When CsLiBe$_{2}$I$_{6}$ [P1, No. 1] is calculated with r²SCAN+rVV10, the density is 4.32 g/cm3, the decomposition energy ΔE$_{d}$ (compound minus competing phases) is -3 meV atom⁻¹ and the energy of cohesion is 2.93 eV/atom.
When LaMn$_{2}$Ge$_{2}$ [I4/mmm, No. 139] is calculated with DFT-r2SCAN, the density is 6.64 g/cm3, the decomposition energy ΔE$_{d}$ (compound minus competing phases) is -130 meV atom⁻¹ and the N(E$_{F}$) is 0.42 per eV per atom.
We ran r²SCAN+rVV10 on HgGa$_{4}$As$_{4}$Te [P1, No. 1] and found that its density is 6.11 g/cm3, its decomposition energy ΔE$_{d}$ (compound minus competing phases) is 52 meV atom⁻¹ and its energy of cohesion is 3.09 eV/atom.
When BN [Imm2, No. 44] is calculated with DFT-r2SCAN, the density is 1.94 g/cm3, the decomposition energy ΔE$_{d}$ (compound minus competing phases) is 123 meV atom⁻¹ and the energy of cohesion is 6.75 eV/atom. As measured, BN (phase not stated) has a density of 2.27 g/cm³ (ceramic). As measured, BN (zincblende, F-43m) has a cohesive energy of 6.8 eV per atom.
We ran DFT-r2SCAN on CaAg$_{3}$ [P6$_{3}$/mmc, No. 194] and found that its density is 7.26 g/cm3, its decomposition energy ΔE$_{d}$ (compound minus competing phases) is 60 meV atom⁻¹, its energy of cohesion is 2.85 eV/atom and its N(E$_{F}$) is 0.34 per eV per atom.
We ran DFT-r2SCAN on Hf$_{2}$CoCuSn$_{2}$ [P$\bar{4}$2c, No. 112] and found that its density is 10.44 g/cm3, its decomposition energy ΔE$_{d}$ (compound minus competing phases) is -69 meV atom⁻¹ and its energy of cohesion is 5.09 eV/atom.
We ran DFT-r2SCAN on BaSi(PO$_{4}$)$_{2}$ [C2/m, No. 12] and found that its density is 3.93 g/cm3, its decomposition energy ΔE$_{d}$ (compound minus competing phases) is -19 meV atom⁻¹ and its energy of cohesion is 5.85 eV/atom.
We ran DFT-PBEsol on Fe3CoSi4 [P3] and found that its density is 6.59 g/cm3, its decomposition energy ΔE$_{d}$ (compound minus competing phases) is 9 meV atom⁻¹ and its N(E$_{F}$) is 0.53 per eV per atom.
We ran r²SCAN+rVV10 on YAgSnSe$_{3}$ [P3m1, No. 156] and found that its density is 6.06 g/cm3, its decomposition energy ΔE$_{d}$ (compound minus competing phases) is 46 meV atom⁻¹ and its energy of cohesion is 4.25 eV/atom.
We ran r²SCAN+rVV10 on Ba$_{2}$PrAsS$_{2}$ [I4/mmm, No. 139] and found that its density is 4.98 g/cm3 and its decomposition energy ΔE$_{d}$ (compound minus competing phases) is 71 meV atom⁻¹.
When Cu$_{7}$Co$_{6}$ScO$_{14}$ [R$\bar{3}$, No. 148] is calculated with r²SCAN+U, the density is 6.21 g/cm3 and the decomposition energy ΔE$_{d}$ (compound minus competing phases) is 24 meV atom⁻¹.
When Tl-leucite (TlAlSi$_{2}$O$_{6}$) is calculated with DFT-r2SCAN, the density is 4.23 g/cm3, the decomposition energy ΔE$_{d}$ (compound minus competing phases) is 2 meV atom⁻¹ and the energy of cohesion is 6.02 eV/atom.
We ran r²SCAN+rVV10 on Mo$_{8}$BS$_{16}$Br$_{3}$ [R3, No. 146] and found that its density is 4.52 g/cm3, its decomposition energy ΔE$_{d}$ (compound minus competing phases) is 8 meV atom⁻¹ and its energy of cohesion is 4.78 eV/atom.
We ran DFT-r2SCAN on LiN$_{3}$ [Pa$\bar{3}$, No. 205] and found that its density is 1.90 g/cm3, its decomposition energy ΔE$_{d}$ (compound minus competing phases) is 98 meV atom⁻¹ and its energy of cohesion is 4.10 eV/atom. Experiment gives LiN3 (C2/m) a density of 1.83 g/cm³ (298 K).
When SrCdO2 [#166] is calculated with DFT-r2SCAN, the density is 6.49 g/cm3, the decomposition energy ΔE$_{d}$ (compound minus competing phases) is 23 meV atom⁻¹ and the energy of cohesion is 4.24 eV/atom.
We ran r²SCAN+U on ScTaO$_{4}$ [Cmmm, No. 65] and found that its density is 6.76 g/cm3.
When TlZn3O4 [I-42m] is calculated with DFT-r2SCAN, the density is 7.16 g/cm3, the decomposition energy ΔE$_{d}$ (compound minus competing phases) is 119 meV atom⁻¹, the energy of cohesion is 3.50 eV/atom and the N(E$_{F}$) is 0.28 per eV per atom.
We ran r²SCAN+rVV10 on (NO)(PF$_{6}$) [R3, No. 146] and found that its density is 2.81 g/cm3, its decomposition energy ΔE$_{d}$ (compound minus competing phases) is -27 meV atom⁻¹ and its energy of cohesion is 3.96 eV/atom.
We ran DFT-r2SCAN on CsGeSb [Pnma, No. 62] and found that its density is 4.22 g/cm3, its decomposition energy ΔE$_{d}$ (compound minus competing phases) is 44 meV atom⁻¹ and its energy of cohesion is 2.73 eV/atom.
When LaGaGeO$_{5}$ [Pbam, No. 55] is calculated with DFT-r2SCAN, the density is 6.27 g/cm3, the decomposition energy ΔE$_{d}$ (compound minus competing phases) is 13 meV atom⁻¹ and the energy of cohesion is 5.68 eV/atom.
When Li$_{4}$La$_{3}$Pt$_{4}$ [Immm, No. 71] is calculated with DFT-r2SCAN, the density is 9.08 g/cm3, the decomposition energy ΔE$_{d}$ (compound minus competing phases) is 23 meV atom⁻¹, the energy of cohesion is 4.56 eV/atom and the N(E$_{F}$) is 0.52 per eV per atom.
We ran DFT-r2SCAN on Na$_{7}$CN$_{2}$ [R$\bar{3}$m, No. 166] and found that its density is 1.19 g/cm3, its decomposition energy ΔE$_{d}$ (compound minus competing phases) is 39 meV atom⁻¹, its energy of cohesion is 2.72 eV/atom and its N(E$_{F}$) is 0.25 per eV per atom.
When HoBeB$_{4}$ [Cmmm, No. 65] is calculated with DFT-r2SCAN, the density is 6.44 g/cm3, the decomposition energy ΔE$_{d}$ (compound minus competing phases) is 55 meV atom⁻¹ and the N(E$_{F}$) is 0.11 per eV per atom.
When V$_{3}$SiB$_{6}$O$_{12}$NI [I$\bar{4}$c2, No. 120] is calculated with r²SCAN+U, the density is 4.01 g/cm3 and the decomposition energy ΔE$_{d}$ (compound minus competing phases) is 43 meV atom⁻¹.
We ran DFT-r2SCAN on SrPt$_{2}$AuO$_{6}$ [Cmmm, No. 65] and found that its density is 10.00 g/cm3, its decomposition energy ΔE$_{d}$ (compound minus competing phases) is 90 meV atom⁻¹, its energy of cohesion is 4.40 eV/atom and its N(E$_{F}$) is 0.25 per eV per atom.
We ran r²SCAN+rVV10 on Ba$_{2}$AuBi [Fm$\bar{3}$m, No. 225] and found that its density is 7.97 g/cm3, its decomposition energy ΔE$_{d}$ (compound minus competing phases) is 24 meV atom⁻¹ and its energy of cohesion is 3.73 eV/atom.
We ran DFT-PBEsol on Hf2TiSnB4 [R-3m] and found that its density is 9.76 g/cm3, its decomposition energy ΔE$_{d}$ (compound minus competing phases) is 66 meV atom⁻¹ and its N(E$_{F}$) is 0.29 per eV per atom.
When TaWC [P3m1, No. 156] is calculated with DFT-r2SCAN, the density is 15.93 g/cm3, the decomposition energy ΔE$_{d}$ (compound minus competing phases) is 98 meV atom⁻¹, the energy of cohesion is 8.21 eV/atom and the N(E$_{F}$) is 0.32 per eV per atom.
We ran DFT-r2SCAN on FeZn$_{3}$ [R$\bar{3}$m, No. 166] and found that its density is 7.95 g/cm3, its decomposition energy ΔE$_{d}$ (compound minus competing phases) is 37 meV atom⁻¹, its energy of cohesion is 2.26 eV/atom and its N(E$_{F}$) is 0.30 per eV per atom.
When Li$_{2}$BC$_{5}$ [Cmcm, No. 63] is calculated with DFT-r2SCAN, the density is 2.28 g/cm3, the decomposition energy ΔE$_{d}$ (compound minus competing phases) is 36 meV atom⁻¹, the energy of cohesion is 6.08 eV/atom and the N(E$_{F}$) is 0.12 per eV per atom.
When PaCoGe [Pnma, No. 62] is calculated with DFT-r2SCAN, the density is 10.95 g/cm3 and the energy of cohesion is 5.55 eV/atom.
We ran DFT-r2SCAN on HfZrRuTe [P4/nmm] and found that its density is 10.35 g/cm3, its energy of cohesion is 5.44 eV/atom and its N(E$_{F}$) is 0.68 per eV per atom.